a bilayer of MoSSe (S-Mo-Se from the bottom) on MoSSe (Se-Mo-S from the bottom) sliding from AbA BcB to AbA CaC stacking, at +4% biaxial strain, sites lettered from the bottom, anions in capitals / LDA (remark: not checked against measurements; rough, as the gap is nearly or fully closed) / energy of a shear domain wall (Frenkel-Kontorova model) 0.990 eV/nm / energy of a tensile domain wall (Frenkel-Kontorova model) 1.602 eV/nm / width of a tensile domain wall (Frenkel-Kontorova model) 4.80 nm